Calculated properties

crystal & system & theory & remark & 0 K dissociation energy [eV] \\
\hline
gas-phase dissociation Ni(CO)(CNMe)⁺ → Ni(CO) + CNMe⁺ & CNMe: methyl isocyanide & ωB97M-V//ωB97X-D3(BJ) & not checked against measurements; unsure, as CCSD(T) disagrees; the double hybrid and the other functionals disagree & 7.21 \\
Ni⁺ production from gas-phase NiH⁺ by loss of atomic hydrogen & - & ωB97M-V//ωB97X-D3(BJ) & not checked against measurements; the double hybrid and the other functionals disagree & 1.88 \\